Calculated properties

* H2O on Rh(211) with 1.7 hfac nm⁻² preadsorbed, 1.78 nm² cell, hfac: hexafluoroacetylacetonate: r²SCAN+rVV10//rev-vdW-DF2 (remark: the same calculation in rev-vdW-DF2 missed its lab check on clean surfaces; the layer rearranges into a lower form than its reference; the search may have missed a lower arrangement of the layer; the slab's lower magnetic state isn't used; the clean surface's cell may differ in width) change in adsorption energy relative to the clean surface (positive = weaker binding) -0.41 eV
* MoCl4 on NH-precovered Mo(321) (12.6 NH/nm²), in-plane cell area 1.11 nm²: optB88-vdW//rev-vdW-DF2 (remark: the same calculation in rev-vdW-DF2 missed its lab check on clean surfaces; it may split as it lands; an adsorbed state may be short-lived) change in adsorption energy relative to the clean surface (positive = weaker binding) 1.17 eV
* HCOOH on Ru(0001) precovered with C6H10 (2,3-dimethylbutadiene) at 1.3 per nm², 1.59 nm² cell, dmbd: 2,3-dimethylbutadiene: rev-vdW-DF2 (remark: this method missed its lab check on clean surfaces; the clean surface's cell may differ in width) change in adsorption energy relative to the clean surface (positive = weaker binding) 0.02 eV
* atomic H coadsorbed with acetylacetonate on Ir(211) (acac preadsorbed at 2.2 per nm²), 1.82 nm² cell, acac: acetylacetonate: RPBE//rev-vdW-DF2 (remark: the same calculation in rev-vdW-DF2 missed its lab check on clean surfaces; the clean surface's cell may differ in width) change in adsorption energy relative to the clean surface (positive = weaker binding) 0.35 eV